First-principles data

Task: estimate the r²SCAN result for Sm2Hf2O7 in Fd-3m.
Answer: density 8.63 g/cm³ and energy above competing phases -37 meV/atom

Q: What does r²SCAN give for Be$_{3}$Pd in Pm$\bar{3}$m, No. 221?
A: The density is 5.59 g/cm³ and the states at Fermi level is 0.259 per eV per atom.

Task: estimate the r²SCAN result for Au$_{3}$Ga$_{5}$Na in C2, No. 5.
Answer: density 8.27 g/cm³, cohesive energy 3.01 eV/atom and states at Fermi level 0.249 per eV per atom

Task: estimate the r²SCAN result for LiNa$_{11}$O$_{16}$P$_{4}$ in P$\bar{4}$2$_{1}$c, No. 114.
Answer: density 2.78 g/cm³, energy above competing phases 11 meV/atom and cohesive energy 4.64 eV/atom

Task: estimate the LDA result for AsCaRb in P4/nmm, No. 129.
Answer: density 3.44 g/cm³

Task: estimate the r²SCAN result for S$_{4}$SrTa$_{2}$ in Pmm2, No. 25.
Answer: density 6.56 g/cm³

Task: estimate the r²SCAN result for F$_{6}$KRa$_{3}$ in R$\bar{3}$m, No. 166.
Answer: density 5.38 g/cm³, energy above competing phases 45 meV/atom, cohesive energy 4.65 eV/atom and states at Fermi level 0.09 per eV per atom

Q: What does r²SCAN give for KNa(NO2)2 in C2/m?
A: The density is 2.06 g/cm³ and the cohesive energy is 3.79 eV/atom.